Compound & Symmetry & System & Method & Remark & Result \\
\hline
amorphous indium gallium zinc oxide with an atomic ratio of In:Ga:Zn = 2:2:1 & - & O atom (bonded to 1 In and 2 Ga; 2.33 Å from the defect) at interstitial H (charge +1; as a hydroxyl; nearest metals Ga at 2.5 Å, In at 2.7 Å, Ga at 2.8 Å, Zn at 2.8 Å and In at 2.9 Å) & HSE06 on r2SCAN geometries & such values missed their lab check; a learned potential made the glass; the sign means little, as η is near 1 & C_Q(¹⁷O) -5.06 MHz \\
BH$_2$OC(CH$_3$)(CHC(CH$_3$)(O))/Mo(111) & - & - & rev-vdW-DF2 & this method missed its lab check & energy of adsorption (negative = exothermic) -3.00 eV; energy of formation from BH$_3$(g), H$_2$O(g), CH$_4$(g) and H$_2$(g) 0.55 eV \\
antipolar orthorhombic (Pbca) HfO2 with Y on 6.25% of the cation sites, Ti on 3.12% of the cation sites and compensating vacancies on 1.56% of the O sites & - & stress-free, one quasi-random Hf29Y2TiO63 cell & r2SCAN+rVV10 & - & ECN(O) 3.4; average bond length of O 2.126 Å \\
reaction NbH2Cp2* → NbH2(Cp)* + (Cp)* on Si-terminated NbSi2(10-12) & - & - & optB88-vdW//rev-vdW-DF2 & this method puts whole depositions too far uphill; the surface itself rearranges & ΔE$_{rxn}$ (species adsorbed separately) -0.84 eV \\
amorphous Ta4N & - & without spin & r²SCAN & not checked against measurements; a learned potential made the glass & density (ρ) 15.50 g/cm³; density of states at the Fermi level 0.56 states/(eV atom) \\
La,Ce-codoped t-Hf$_{0.5}$Zr$_{0.5}$O$_2$ (P42/nmc) with 6.25% La and 3.12% Ce on the cation sublattice and 1.56% of O sites vacant for charge compensation & - & 0 GPa, Zr$_{15}$Hf$_{14}$La$_2$CeO$_{63}$ quasirandom supercell, single configuration & LDA & not checked against measurements & mean electronic dielectric constant 5.46 \\
monoclinic HfO2 & P21/c & interstitial Rh, net spin 0 μB at charge +3 and 1 μB at charge +2 & HISS & an unsure charge correction & total mass-weighted distortion ΔQ (+3/+2) 4.24 amu^½ Å; max. atomic displacement, +3/+2 0.50 Å \\
short-circuited Mo(110)/Hf$_{0.5}$Zr$_{0.5}$O$_2$(001)/Mo(110) capacitor with a polar Pca2_1 film & - & single-domain ordered alloy film of 8 cation planes, atomically sharp contacts to bcc molybdenum strained to match it, P with respect to cubic fluorite, 1/2 additional hydrogen per outermost cation at the upper contact, polarized toward the lower contact & PBEsol on r2SCAN+rVV10 geometries & not checked against measurements; includes any change in the interface's reconstruction & energy change from the stoichiometric interface (relative to H2 at 0 K, uncorrected) -0.48 eV per H added \\